DFT results

Compound	Case	Method	³³S nuclear quadrupole coupling constant [MHz]	Voronoi atomic spin population ρ [electrons]
m-hafnium dioxide	substitutional sulfur on the oxygen site next to substitutional tungsten on the hafnium site, charge +1, spin 1/2, on the O site with 4 Hf at a mean 2.20 Å, about C1 symmetry, nucleus: S with 1 W at 2.27 Å and 3 Hf at 2.44 to 2.50 Å, part of the defect, 2.27 Å from the atom with the most spin	DD-PBE0 on HSE06 geometries	-9.47	0.034